Relaxed structures from a DFT study of a Ga vacancy near the interface of pseudomorphic Al0.25Ga0.75N on GaN(0001)

They can include metastable forms and reference structures, such as a clean host or a free molecule. Learned potentials proposed many of the starting structures, and made any amorphous part.

A periodic cell (Al40Ga279N320, charge +3), relaxed in HSE06:
639
Lattice="12.7344 11.0283 0 -12.7344 11.0283 0 0 0 25.7721" pbc="T T T"
N 0.009 1.849 0.69
N -4.764 4.592 0.709
N -1.57 4.588 0.685
N 1.597 4.595 0.674
N 4.779 4.592 0.707
N -6.359 7.348 0.668
N -3.174 7.35 0.71
N 0.009 7.35 0.662
N 3.187 7.354 0.713
N 6.372 7.353 0.671
N -11.135 10.107 0.718
N -7.956 10.104 0.719
N -4.767 10.104 0.714
N -1.588 10.105 0.711
N 1.599 10.107 0.708
N 4.779 10.108 0.71
N 7.968 10.109 0.713
N 11.148 10.11 0.716
N -9.544 12.869 0.663
N -6.361 12.866 0.719
N -3.179 12.865 0.669
N 0.005 12.867 0.71
N 3.189 12.865 0.665
N 6.376 12.868 0.711
N 9.56 12.867 0.666
N -4.773 15.622 0.717
N -1.586 15.622 0.712
N 1.596 15.621 0.71
N 4.786 15.62 0.71
N -3.178 18.384 0.713
N 0.005 18.38 0.669
N 3.19 18.38 0.713
Ga -3.171 3.67 1.337
Ga 3.189 3.67 1.34
Ga -4.774 6.434 1.343
Ga -1.58 6.431 1.338
Ga 1.593 6.434 1.34
Ga 4.79 6.435 1.345
Ga -6.36 9.18 1.345
Ga 0.006 9.188 1.343
Ga 6.373 9.186 1.343
Ga -11.132 11.949 1.339
Ga -7.956 11.946 1.346
Ga -4.762 11.947 1.346
Ga 7.969 11.95 1.344
Ga -1.591 11.951 1.341
Ga 1.602 11.953 1.339
Ga 4.775 11.952 1.34
Ga 11.146 11.952 1.34
Ga -3.177 14.697 1.343
Ga 3.189 14.698 1.339
Ga -4.773 17.464 1.345
Ga -1.582 17.462 1.342
Ga 1.592 17.461 1.341
Ga 4.786 17.461 1.341
Ga 0.005 20.208 1.348
Ga 0.012 3.677 1.351
Ga -9.545 9.184 1.361
Ga -3.177 9.189 1.356
Ga 3.188 9.196 1.357
Ga 9.555 9.189 1.358
Ga -6.36 14.702 1.358
Ga 0.005 14.704 1.352
Ga 6.374 14.703 1.353
N -3.174 3.675 3.289
N 0.007 3.677 3.295
N 3.183 3.675 3.289
N -4.772 6.433 3.294
N -1.585 6.43 3.288
N 1.593 6.43 3.288
N 4.779 6.433 3.294
N -9.549 9.19 3.306
N -6.364 9.187 3.296
N -3.18 9.188 3.302
N 0.003 9.185 3.292
N 3.186 9.189 3.301
N 6.37 9.189 3.294
N 9.555 9.191 3.304
N -7.961 11.949 3.296
N -4.771 11.947 3.297
N -1.591 11.947 3.293
N 1.596 11.947 3.291
N 4.778 11.948 3.292
N 7.967 11.95 3.295
N -11.139 11.951 3.291
N 11.148 11.951 3.291
N -6.367 14.705 3.303
N -3.182 14.702 3.295
N 0.002 14.704 3.3
N 3.187 14.702 3.291
N 6.373 14.705 3.3
N -4.775 17.463 3.296
N -1.588 17.462 3.295
N 1.593 17.462 3.294
N 4.781 17.462 3.293
N 0.003 20.217 3.298
Ga 0.004 1.838 3.937
Ga -4.769 4.594 3.933
Ga -1.587 4.595 3.936
Ga 1.596 4.595 3.94
Ga 4.776 4.595 3.937
Ga -3.179 7.35 3.934
Ga -6.365 7.351 3.937
Ga 0.003 7.351 3.937
Ga 3.186 7.351 3.935
Ga 6.371 7.353 3.938
Ga -11.141 10.11 3.936
Ga -7.956 10.109 3.936
Ga -4.773 10.109 3.936
Ga -1.588 10.11 3.933
Ga 1.593 10.111 3.933
Ga 4.779 10.111 3.934
Ga 7.961 10.11 3.935
Ga 11.146 10.111 3.936
Ga -9.549 12.867 3.94
Ga -6.365 12.865 3.936
Ga -3.181 12.866 3.938
Ga 0.002 12.865 3.932
Ga 3.186 12.867 3.934
Ga 6.37 12.865 3.933
Ga 9.556 12.867 3.938
Ga -4.772 15.624 3.935
Ga -1.59 15.623 3.934
Ga 1.595 15.623 3.932
Ga 4.777 15.623 3.932
Ga -3.18 18.379 3.936
Ga 0.002 18.379 3.938
Ga 3.186 18.377 3.935
N 0.001 1.841 5.893
N -4.772 4.594 5.888
N -1.589 4.594 5.891
N 1.591 4.595 5.893
N 4.772 4.594 5.891
N 0.001 7.35 5.891
N -6.367 7.352 5.889
N -3.181 7.351 5.888
N 3.181 7.35 5.888
N 6.366 7.352 5.89
N -11.143 10.113 5.892
N -7.959 10.111 5.89
N -4.776 10.11 5.889
N -1.591 10.11 5.886
N 1.591 10.109 5.886
N 4.776 10.109 5.887
N 7.958 10.11 5.888
N 11.143 10.113 5.891
N -9.553 12.868 5.895
N -6.369 12.867 5.889
N -3.185 12.867 5.89
N -0.001 12.866 5.886
N 3.184 12.866 5.886
N 6.368 12.866 5.886
N 9.554 12.868 5.893
N -4.777 15.624 5.889
N -1.593 15.624 5.888
N 1.592 15.624 5.886
N 4.776 15.624 5.886
N -3.184 18.38 5.889
N -0.001 18.381 5.89
N 3.183 18.381 5.888
Ga -3.182 3.678 6.528
Ga 0 3.676 6.533
Ga 3.182 3.678 6.532
Ga -4.776 6.434 6.521
Ga -1.592 6.432 6.528
Ga 1.592 6.433 6.53
Ga 4.775 6.433 6.525
Ga -9.551 9.19 6.524
Ga -6.368 9.191 6.524
Ga -3.184 9.192 6.522
Ga 0 9.193 6.521
Ga 3.183 9.191 6.522
Ga 6.366 9.19 6.524
Ga 9.55 9.19 6.524
Ga -11.144 11.948 6.531
Ga -7.958 11.948 6.526
Ga -4.776 11.948 6.525
Ga -1.592 11.949 6.523
Ga 1.591 11.949 6.521
Ga 4.775 11.948 6.521
Ga 7.958 11.947 6.522
Ga 11.145 11.948 6.53
Ga -6.368 14.704 6.526
Ga -3.185 14.705 6.525
Ga -0.001 14.705 6.522
Ga 3.183 14.705 6.521
Ga 6.366 14.704 6.521
Ga -4.776 17.461 6.526
Ga -1.593 17.461 6.524
Ga 1.591 17.46 6.523
Ga 4.774 17.461 6.522
Ga 0 20.218 6.524
N -3.183 3.679 8.489
N -0.003 3.677 8.499
N 3.176 3.679 8.493
N -4.78 6.435 8.477
N -1.595 6.43 8.488
N 1.589 6.43 8.49
N 4.772 6.434 8.48
N -9.554 9.192 8.484
N -6.371 9.193 8.48
N -3.187 9.193 8.48
N -0.004 9.193 8.476
N 3.18 9.191 8.48
N 6.364 9.19 8.48
N 9.547 9.19 8.483
N -7.962 11.949 8.483
N -1.596 11.95 8.478
N 1.588 11.949 8.476
N 4.772 11.948 8.477
N 7.955 11.947 8.479
N 11.144 11.95 8.492
N -11.149 11.95 8.493
N -4.781 11.95 8.482
N -6.372 14.705 8.485
N -3.189 14.706 8.481
N -0.004 14.705 8.48
N 3.18 14.705 8.476
N 6.364 14.705 8.479
N -4.78 17.461 8.482
N -1.596 17.461 8.48
N 1.588 17.462 8.479
N 4.772 17.462 8.478
N -0.003 20.218 8.481
Ga -0.003 1.84 9.13
Ga -4.782 4.599 9.108
Ga -1.594 4.596 9.127
Ga 1.587 4.596 9.13
Ga 4.774 4.599 9.116
Ga -6.373 7.354 9.108
Ga -3.191 7.356 9.108
Ga -0.003 7.359 9.107
Ga 3.185 7.355 9.112
Ga 6.364 7.353 9.114
Ga -11.147 10.107 9.113
Ga -7.961 10.111 9.115
Ga -4.781 10.113 9.112
Ga -1.595 10.114 9.11
Ga 1.588 10.114 9.11
Ga 4.773 10.111 9.111
Ga 7.953 10.109 9.112
Ga 11.14 10.105 9.111
Ga -9.551 12.866 9.114
Ga -6.371 12.868 9.118
Ga -3.188 12.869 9.111
Ga -0.004 12.867 9.111
Ga 3.179 12.867 9.108
Ga 6.362 12.865 9.11
Ga 9.544 12.865 9.107
Ga -4.779 15.624 9.117
Ga -1.597 15.624 9.113
Ga 1.588 15.623 9.111
Ga 4.769 15.624 9.109
Ga -3.188 18.377 9.114
Ga -0.004 18.378 9.11
Ga 3.179 18.378 9.111
N -0.005 1.844 11.115
N -4.784 4.601 11.069
N -1.594 4.595 11.109
N 1.581 4.595 11.111
N 4.767 4.6 11.077
N -6.375 7.355 11.066
N -3.195 7.356 11.068
N -0.006 7.362 11.063
N 3.183 7.354 11.072
N 6.359 7.351 11.072
N -11.151 10.108 11.076
N -7.964 10.115 11.077
N -4.787 10.116 11.072
N -1.597 10.116 11.069
N 1.585 10.115 11.068
N 4.773 10.113 11.07
N 7.949 10.108 11.073
N 11.138 10.105 11.073
N -9.554 12.867 11.074
N -6.377 12.869 11.082
N -3.192 12.87 11.068
N -0.006 12.866 11.07
N 3.177 12.868 11.064
N 6.361 12.865 11.07
N 9.541 12.864 11.067
N -4.784 15.625 11.079
N -1.603 15.624 11.073
N 1.587 15.625 11.07
N 4.765 15.626 11.069
N -3.192 18.375 11.074
N -0.007 18.379 11.067
N 3.177 18.377 11.071
Ga -3.207 3.67 11.69
Ga -0.006 3.68 11.732
Ga 3.191 3.671 11.703
Ga -4.788 6.44 11.699
Ga 4.772 6.435 11.715
Ga -1.599 6.457 11.689
Ga 1.586 6.457 11.694
Ga -9.553 9.185 11.692
Ga -6.373 9.191 11.704
Ga -3.192 9.201 11.689
Ga -0.006 9.202 11.702
Ga 3.178 9.198 11.692
Ga 6.358 9.187 11.706
Ga 9.54 9.184 11.692
Ga -11.132 11.939 11.701
Ga -7.963 11.949 11.715
Ga 7.946 11.944 11.702
Ga 11.121 11.937 11.693
Ga -4.78 11.954 11.707
Ga -1.601 11.955 11.704
Ga 1.587 11.953 11.704
Ga 4.764 11.95 11.703
Ga -6.375 14.709 11.706
Ga -3.192 14.704 11.709
Ga -0.008 14.705 11.693
Ga 3.175 14.702 11.702
Ga 6.354 14.704 11.688
Ga -4.786 17.461 11.71
Ga -1.598 17.46 11.705
Ga 1.583 17.46 11.703
Ga 4.77 17.462 11.702
Ga -0.007 20.21 11.703
N -9.553 9.184 13.647
N -3.195 9.206 13.642
N 3.176 9.202 13.642
N 9.536 9.182 13.646
N -0.011 14.707 13.644
N 6.352 14.703 13.642
N -3.216 3.636 13.66
N 3.188 3.639 13.675
N 4.793 6.444 13.685
N -4.815 6.455 13.667
N -1.578 6.479 13.656
N 1.558 6.482 13.656
N -6.375 9.16 13.67
N -0.009 9.169 13.664
N 6.355 9.152 13.672
N -11.101 11.95 13.677
N 11.089 11.947 13.666
N -8.002 11.969 13.688
N -4.758 11.973 13.672
N -1.633 11.973 13.668
N 1.613 11.97 13.667
N 4.737 11.968 13.666
N 7.977 11.961 13.668
N -6.385 14.71 13.666
N -3.199 14.674 13.674
N 3.173 14.671 13.666
N -4.819 17.476 13.676
N -1.573 17.478 13.67
N 1.554 17.477 13.668
N 4.799 17.477 13.667
N -0.008 20.18 13.672
N -0.01 3.68 13.809
Ga -0.009 1.75 14.222
Ga -1.684 4.649 14.214
Ga 1.661 4.661 14.235
Ga -4.811 4.602 14.272
Ga 4.77 4.597 14.314
Al -6.38 7.356 14.263
Ga -3.208 7.381 14.273
Al -0.008 7.376 14.263
Ga 3.185 7.379 14.292
Al 6.356 7.351 14.275
Ga -11.141 10.081 14.277
Ga -7.967 10.107 14.28
Ga -4.786 10.12 14.278
Ga -1.601 10.122 14.279
Ga 1.586 10.118 14.282
Ga 4.766 10.115 14.281
Ga 7.946 10.103 14.278
Ga 11.124 10.082 14.276
Al -9.552 12.872 14.287
Ga -6.373 12.872 14.29
Al -3.193 12.872 14.269
Ga -0.008 12.872 14.28
Al 3.174 12.869 14.266
Ga 6.354 12.867 14.276
Al 9.529 12.859 14.259
Ga -4.788 15.623 14.292
Ga -1.601 15.621 14.282
Ga 1.579 15.62 14.279
Ga 4.761 15.622 14.276
Ga -3.196 18.372 14.281
Al -0.009 18.37 14.265
Ga 3.177 18.372 14.277
N -0.007 1.849 16.237
Al -0.015 3.688 16.163
N -4.816 4.582 16.239
N -1.603 4.601 16.224
N 1.556 4.616 16.227
N 6.35 7.347 16.175
N -6.377 7.355 16.164
N -3.199 7.4 16.237
N -0.019 7.366 16.15
N 3.177 7.399 16.238
N -11.119 10.082 16.244
N -8.001 10.097 16.245
N -4.76 10.102 16.239
N -1.634 10.104 16.238
N 1.613 10.098 16.242
N 4.741 10.099 16.239
N 7.981 10.091 16.24
N 11.104 10.086 16.243
N -9.573 12.891 16.212
N -3.199 12.873 16.167
N -0.009 12.905 16.239
N 3.177 12.869 16.164
N 6.364 12.903 16.238
N 9.546 12.868 16.165
N -1.578 15.604 16.243
N 1.551 15.605 16.239
N 4.797 15.605 16.237
N -3.197 18.409 16.243
N -0.01 18.374 16.165
N 3.177 18.409 16.238
N 4.742 4.564 16.308
N -6.384 12.908 16.254
N -4.839 15.603 16.256
Ga -3.207 3.667 16.809
Ga -4.794 6.446 16.829
Ga -1.591 6.473 16.807
Al -9.55 9.175 16.83
Ga -6.372 9.185 16.835
Al -3.194 9.211 16.826
Ga -0.01 9.198 16.844
Al 3.177 9.201 16.843
Ga 6.353 9.183 16.84
Al 9.534 9.179 16.83
Ga -11.136 11.928 16.822
Ga -7.967 11.95 16.84
Ga 7.949 11.945 16.835
Ga 11.115 11.939 16.813
Ga -4.777 11.96 16.842
Ga -1.608 11.964 16.838
Ga 1.59 11.958 16.84
Ga 4.759 11.955 16.838
Ga -3.202 14.699 16.842
Al -0.012 14.705 16.837
Ga 3.172 14.696 16.838
Al 6.352 14.703 16.826
Ga -4.799 17.464 16.846
Ga -1.598 17.458 16.84
Ga 1.578 17.458 16.838
Ga 4.775 17.46 16.836
Ga -0.01 20.193 16.832
Ga 3.096 3.689 16.885
Ga 4.758 6.45 16.854
Ga 1.566 6.48 16.909
Al -6.399 14.705 16.859
N -9.535 9.166 18.728
N -3.196 9.219 18.724
N 3.2 9.229 18.735
N 9.535 9.18 18.726
N -0.011 14.709 18.731
N 6.363 14.701 18.724
N -3.174 3.637 18.784
N -4.804 6.454 18.797
N -1.569 6.491 18.779
N 4.789 6.458 18.82
N 1.546 6.588 18.776
N -6.364 9.149 18.797
N -0.031 9.195 18.805
N 6.365 9.158 18.801
N -11.095 11.911 18.796
N -7.992 11.959 18.804
N -4.757 11.978 18.805
N -1.638 11.99 18.798
N 1.62 11.978 18.8
N 4.75 11.982 18.798
N 8.003 11.971 18.798
N 11.111 11.962 18.786
N -6.429 14.706 18.758
N -3.209 14.675 18.802
N 3.179 14.669 18.798
N -4.827 17.479 18.807
N -1.572 17.476 18.801
N 1.557 17.476 18.799
N 4.813 17.471 18.797
N -0.008 20.166 18.799
N 3.003 3.642 19.016
Ga -4.838 4.604 19.401
Al -6.373 7.35 19.402
Ga -3.22 7.425 19.399
Al 0.038 7.38 19.371
Ga 3.136 7.372 19.365
Al 6.358 7.364 19.409
Ga -11.117 10.004 19.413
Ga 11.109 10.036 19.407
Ga -7.954 10.078 19.409
Ga -4.781 10.123 19.407
Ga -1.609 10.14 19.397
Ga 1.596 10.115 19.389
Ga 4.773 10.124 19.399
Ga 7.957 10.104 19.405
Ga -6.369 12.875 19.423
Al -3.193 12.878 19.406
Ga -0.004 12.881 19.402
Al 3.182 12.87 19.401
Ga 6.366 12.873 19.403
Al 9.546 12.86 19.412
Ga -4.799 15.623 19.41
Ga -1.597 15.615 19.405
Ga 1.578 15.613 19.404
Ga 4.77 15.614 19.404
Ga -3.197 18.37 19.407
Al -0.008 18.353 19.405
Ga 3.188 18.357 19.406
Ga 0.018 1.473 19.508
Ga 4.785 4.647 19.471
Ga -1.881 4.8 19.485
Al -9.537 12.743 19.461
N 1.774 3.886 19.636
N 1.716 4.081 20.882
N -1.528 4.577 21.32
N -6.355 7.338 21.291
N -0.011 7.372 21.284
N 6.372 7.358 21.3
N -9.509 12.777 21.322
N -3.185 12.87 21.296
N 3.191 12.869 21.292
N 9.564 12.861 21.291
N 0.002 18.369 21.293
N -0.002 1.8 21.357
N -4.787 4.572 21.354
N 4.857 4.589 21.398
N -3.17 7.386 21.356
N 3.222 7.421 21.356
N -11.104 10.06 21.363
N -7.977 10.057 21.364
N -4.742 10.086 21.364
N -1.638 10.106 21.36
N 1.63 10.095 21.361
N 4.769 10.113 21.361
N 8.002 10.092 21.362
N 11.111 10.072 21.358
N -6.36 12.896 21.377
N 0.001 12.905 21.362
N 6.382 12.91 21.359
N -4.796 15.606 21.367
N -1.556 15.602 21.363
N 1.564 15.6 21.362
N 4.819 15.599 21.36
N -3.183 18.412 21.363
N 3.19 18.401 21.362
Al -0.024 3.597 21.874
Ga -3.2 3.64 21.988
Ga 3.349 3.567 21.971
Ga -4.777 6.436 21.975
Ga -1.575 6.471 21.993
Ga 4.808 6.458 21.997
Ga 1.602 6.801 22.04
Al -9.535 9.159 21.981
Ga -6.351 9.16 21.978
Al -3.183 9.198 21.976
Al 3.218 9.249 21.966
Ga 6.378 9.189 21.975
Al 9.546 9.174 21.977
Ga -0.019 9.252 21.968
Ga -11.094 11.888 22.017
Ga -7.91 11.89 22
Ga -4.752 11.946 21.98
Ga 7.96 11.944 21.974
Ga 11.096 11.903 22.002
Ga -1.6 11.97 21.974
Ga 1.604 11.966 21.968
Ga 4.777 11.969 21.972
Al -6.319 14.694 21.993
Ga -3.173 14.697 21.976
Al 0.004 14.704 21.971
Ga 3.187 14.696 21.971
Al 6.371 14.703 21.974
Ga -4.777 17.465 21.977
Ga -1.584 17.456 21.974
Ga 1.588 17.453 21.974
Ga 4.79 17.455 21.974
Ga 0 20.181 21.982
N 0.042 3.681 23.752
N -3.16 3.635 23.918
N 3.192 3.63 23.887
N -4.798 6.448 23.922
N -1.546 6.448 23.92
N 1.568 6.456 23.898
N 4.819 6.455 23.937
N -6.358 9.143 23.928
N -9.543 9.184 23.867
N -3.175 9.184 23.863
N 0.006 9.15 23.918
N 3.192 9.193 23.857
N 6.376 9.153 23.928
N 9.559 9.191 23.865
N -11.098 11.955 23.936
N -7.978 11.955 23.939
N -4.732 11.961 23.93
N -1.62 11.967 23.926
N 1.633 11.968 23.922
N 4.751 11.972 23.925
N 8.005 11.969 23.923
N 11.119 11.966 23.93
N -6.356 14.697 23.876
N -3.178 14.663 23.928
N 0.006 14.704 23.863
N 3.193 14.665 23.924
N 6.384 14.705 23.861
N -4.804 17.48 23.929
N -1.553 17.479 23.926
N 1.563 17.479 23.926
N 4.819 17.477 23.925
N 0.005 20.175 23.928
Ga 0.014 1.841 24.521
Ga -4.772 4.593 24.539
Ga -1.562 4.588 24.514
Ga 1.605 4.584 24.507
Ga 4.802 4.595 24.54
Al -6.361 7.346 24.546
Ga -3.185 7.359 24.541
Ga -7.953 10.09 24.549
Ga -4.764 10.103 24.54
Ga -1.595 10.113 24.538
Ga 1.604 10.116 24.535
Ga 4.784 10.116 24.537
Ga 7.972 10.107 24.539
Ga 11.145 10.094 24.548
Al -9.534 12.851 24.549
Ga -6.351 12.864 24.549
Al -3.176 12.866 24.547
Ga 0.006 12.874 24.534
Al 3.19 12.869 24.542
Ga 6.375 12.873 24.537
Ga -4.766 15.621 24.544
Ga -1.58 15.618 24.536
Ga 1.593 15.617 24.534
Ga 4.787 15.618 24.535
Ga -3.175 18.382 24.539
Al 0.005 18.371 24.547
Ga 3.19 18.374 24.538
Al -0.009 7.365 24.555
Ga 3.22 7.376 24.555
Al 6.385 7.358 24.552
Ga -11.13 10.084 24.551
Al 9.556 12.862 24.551
